DFT results

Calculations on the band of the rock of CH3 bonded to N (mixed with the rock of CH3 bonded to C; the higher in wavenumber of 2 such; 2 modes per cell) at the reacting site before the step O-H* + (O)2Hf(NEtMe)2* → (O)3Hf(NEtMe)* + HNEtMe (earlier: Hf(NEtMe)4 binds at O-H and loses NEtMe as HNEtMe, then the grafted group loses NEtMe as HNEtMe to another O-H) on amorphous SiO2 with 4.1 OH per nm² (1.5 nm² cell) with rev-vdW-DF2 (remark: not checked against measurements; one small patch, and a learned potential made the glass) yield an infrared intensity (per cell, field normal to the surface) of 38 km/mol.

With r²SCAN+rVV10, we obtain for the band of the scissor of CH2 bonded to two C (mixed with the antisymmetric deformation of CH3 bonded to O; one mode per cell) at the reacting site after the step Si-H* + Si(nPr)(OMe)3 → Si-Si(nPr)(OMe)2* + MeOH on H/Si(100)-(2×1) at 1 ML coverage (one H on each dimerized Si) (1.2 nm² cell) (remark: not checked against measurements; the product may have lower forms) an infrared intensity (per cell, field normal to the surface) of 0.6 km/mol.